ZrTa3Zn2 (space group Fmm2) by HISS -> calculated VBM–CBM gap 0.00 eV
Al2ZrO5 (space group #63), (001) plane strained biaxially by -0.5% by PBEsol -> total energy per atom referenced to zero strain 0.534 meV atom⁻¹, mean biaxial stress (tension positive) -1.543 GPa
SnGe4Si (space group Imm2), at 3 GPa by rMS-RPBEl -> cell volume per atom 23.6 Å3/atom
BaAg2Ge3 (space group P6/mmm) by r²SCAN -> ΔHf -0.14 eV per atom
LaAu2Zn2 (space group #139), +1.5% uniaxial strain parallel to [001] by r2SCAN-L -> cell volume per atom 21.2 Å3/atom
ordered CdS0.2Se0.8 (space group #160) by PET-OMAD-S (machine-learned potential) -> minimum optical phonon frequency ω_min at the Γ point (imaginary modes negative) 23.50 cm⁻¹, Tr(κL)/3 at room temperature 6.191 W/m-K, κph(300 K) perpendicular to the c axis 6.221 W/m-K, phonon thermal conductivity along the c-axis at room temperature 6.130 W/m-K, average κL at room temperature (isotopically pure) 6.333 W/m-K
ScVSi (space group #129) by r²SCAN -> cell volume per atom 16.6 Å3/atom
AlSb (space group P42/mnm) by HSE06 (remark: doubtful: it includes the strain energy of another functional's geometry) -> ΔHf -0.21 eV per atom; vs experimental value: AlSb (F-43m): formation enthalpy = -12.034 kcal/mol (298 K)